DFT results

Formula & Symmetry & System & Functional & Remark & Surface energy [J/m²] \\
\hline
Zr6ZnIn5 & Cmmm & (001) surface & r2SCAN meta-GGA & - & 1.8 \\
Bi₄In₂Se₉(112̄3) surface & P3̄c1, #165 & - & r²SCAN+rVV10 & - & 0.4 \\
NiVTe₂(011̄2) surface & P3̄m1, #164 & - & r²SCAN+rVV10 & - & 0.7 \\
BaGa(BO₃)F₂(112̄4) surface & P6̄2c, #190 & - & r2SCAN meta-GGA & - & 0.9 \\
Zr2CoAl8 & P4/mmm & (001) surface, no spin & r2SCAN meta-GGA & - & 1.6 \\
TmTaB₄(101̄2) surface & P6/mmm, #191 & - & r2SCAN meta-GGA & - & 2.7 \\
icosahedral boron arsenide (B₆As) & - & (101̄1) surface plane & r²SCAN+rVV10 & - & 2.4 \\
LaIr₂Al₂(102) surface & P4/nmm, #129 & - & r2SCAN meta-GGA & - & 1.6 \\
PrZnGa(101̄2) surface & P6₃/mmc, #194 & - & r2SCAN meta-GGA & - & 0.9 \\
K₂MnCr₂Se₆(001) surface & C2/m, #12 & - & r2SCAN meta-GGA & - & 0.3 \\
hexagonal Sm(OH)₃(101̄1) surface & - & - & r²SCAN+rVV10 & - & 0.7 \\
LuBeGe(0001) surface & P6̄m2, #187 & - & r2SCAN meta-GGA & - & 2.0 \\
Sc2GaP & Cmcm & (111) surface & r²SCAN+rVV10 & - & 1.2 \\
Pd₂₀Te₇(21̄1̄3) surface & R3̄, #148 & - & r²SCAN+rVV10 & - & 1.2 \\
Pb2TeS & R-3m & (01-12) surface & r2SCAN meta-GGA & - & 0.3 \\
Al4C3 & P63mc & (10-10) surface & r2SCAN meta-GGA & - & 1.6 \\
NaIn₅S₈(310) surface & F4̄3m, #216 & - & r²SCAN+rVV10 & perhaps lowered by a distortion & 0.6 \\
CdPbGeAsP(11̄0) surface & P1, #1 & - & r2SCAN meta-GGA & perhaps lowered by a distortion & 0.5 \\
Hf₃Zr(0001) surface & P6₃/mmc, #194 & - & r2SCAN meta-GGA & - & 1.9 \\
HfCuSiAs & P4/nmm & (001) surface & r2SCAN meta-GGA & - & 1.4 \\
NiGa₅(211) surface & I4/mcm, #140 & no spin & r2SCAN meta-GGA & - & 0.8 \\
ZrCoGa & P-62m & (11-21) surface & r2SCAN meta-GGA & - & 1.9 \\
InAsSe(100) surface & Pbam, #55 & - & r2SCAN meta-GGA & - & 0.1 \\
HfTi3C4 & Cmmm & (201) surface & r2SCAN meta-GGA & - & 1.8 \\